With PBE, we obtain for orthorhombic Mo₄IrPt₂Ag (space group Pmm2) a ΔE_f of -0.10 eV/atom.